| compound | space group | method | result |
|---|---|---|---|
| Nb2AlC MAX phase | - | r²SCAN | average frequency weighted by the Nb partial VDOS 213 cm^-1; average frequency weighted by the Al partial VDOS 245 cm^-1; average frequency weighted by the C partial VDOS 601 cm^-1 |
| titanium rhodium boride (Ti2Rh6B) | Fm-3m | r²SCAN | average frequency weighted by the Ti partial VDOS 188 cm^-1; average frequency weighted by the Rh partial VDOS 176 cm^-1; average frequency weighted by the B partial VDOS 635 cm^-1 |
| Y3CrS6 | Pnnm | r²SCAN | average frequency weighted by the Y partial VDOS 147 cm^-1; average frequency weighted by the Cr partial VDOS 222 cm^-1; average frequency weighted by the S partial VDOS 247 cm^-1 |
| intermetallic CaGa2Al2 | I4/mmm | r²SCAN | average frequency weighted by the Ca partial VDOS 143 cm^-1; average frequency weighted by the Ga partial VDOS 151 cm^-1; average frequency weighted by the Al partial VDOS 236 cm^-1 |
| Ba4CeMn3O12 | R-3m | r2SCAN+U | average frequency weighted by the Ba partial VDOS 94 cm^-1; average frequency weighted by the Ce partial VDOS 183 cm^-1; average frequency weighted by the Mn partial VDOS 341 cm^-1; average frequency weighted by the O partial VDOS 389 cm^-1 |
| zinc platinocyanide | P42/mcm | r²SCAN | average frequency weighted by the Zn partial VDOS 191 cm^-1; average frequency weighted by the Pt partial VDOS 131 cm^-1; average frequency weighted by the C partial VDOS 741 cm^-1; average frequency weighted by the N partial VDOS 571 cm^-1 |
| magnesium phosphide (MgP) | P42/mnm | r²SCAN | average frequency weighted by the Mg partial VDOS 242 cm^-1; average frequency weighted by the P partial VDOS 263 cm^-1 |
| Al2SbP | P-4m2 | r2SCAN+rVV10 | average frequency weighted by the Al partial VDOS 292 cm^-1; average frequency weighted by the Sb partial VDOS 129 cm^-1; average frequency weighted by the P partial VDOS 278 cm^-1 |
| potassium thallium bromide (KTlBr4) | Pnna | r2SCAN+rVV10 | average frequency weighted by the K partial VDOS 101 cm^-1; average frequency weighted by the Tl partial VDOS 83 cm^-1; average frequency weighted by the Br partial VDOS 90 cm^-1 |
| zinc manganese selenide (Zn4MnSe5) | Cm | r²SCAN | average frequency weighted by the Zn partial VDOS 145 cm^-1; average frequency weighted by the Mn partial VDOS 166 cm^-1; average frequency weighted by the Se partial VDOS 157 cm^-1 |
| Ag2(NH3)4SO4 | P-421c | r2SCAN+rVV10 | average frequency weighted by the Ag partial VDOS 91 cm^-1; average frequency weighted by the O partial VDOS 480 cm^-1; average frequency weighted by the N partial VDOS 579 cm^-1; average frequency weighted by the H partial VDOS 1747 cm^-1; average frequency weighted by the S partial VDOS 665 cm^-1 |
| rubidium lanthanum iridium oxide (RbLa9Ir4O24) | I4/m | r²SCAN | average frequency weighted by the Rb partial VDOS 81 cm^-1; average frequency weighted by the La partial VDOS 125 cm^-1; average frequency weighted by the Ir partial VDOS 189 cm^-1; average frequency weighted by the O partial VDOS 387 cm^-1 |